Computed values

Task: estimate the r2SCAN on r2SCAN+rVV10 geometries result for a freestanding (001)-oriented monoclinic HfO2 (P21/c) thin film with a thickness of 6 cation layers (2×1 supercell, non-passivated, 1 Be_Hf and 1 V_O in each 53 Å² cell, dopants placed in the outermost cation layer) (remark: the same calculation in r2SCAN+rVV10 missed its lab check; the doped film is only metastable with the dopants in the middle).
Answer: segregation energy from the film's middle (negative if favorable) -2.329 eV per Be